We ran r2SCAN+rVV10 on the point defect Zn_Al (next to 2 Al, 4 B and 8 Fe) in Al3B2Fe4 [P4/mmm] (1-in-12 replacement) and found that its electronic density of states near the Fermi level (within about 0.4 eV) is 0.530 states/eV per atom.

When Cu3Ga2Y [Cmmm] is calculated with HISS, the electronic density of states near the Fermi level (within about 0.4 eV) is 0.285 states/eV per atom.

When Ti6PtGe2 [P-62m] is calculated with DFT-PBEsol, the electronic density of states near the Fermi level (within about 0.4 eV) is 0.972 states/eV per atom.

When Al3Ba5Ga2Sn [P-6m2] is calculated with DFT-r2SCAN, the electronic density of states near the Fermi level (within about 0.4 eV) is 0.414 states/eV per atom.